| Formula | Space group | System | Functional | Result |
|---|---|---|---|---|
| In2Ga2S3Se | P3m1 | - | PBE+D3(BJ) | V/N 24.5 Å³/atom |
| Ti4CrFe2Ir | R3m | - | SevenNet-0 (machine-learned potential) | V/N 13.7 Å³/atom |
| NaP2BiSe6 | P21 | - | PBE | shortest Bi–X distance (X in the first shell) 2.877 Å; maximum first-shell Bi–neighbour separation r_max 3.192 Å |
| InGa5P3As3 | P3m1 | at 3 GPa | WC | m_h* (harmonic average over directions) 0.121 m_0 |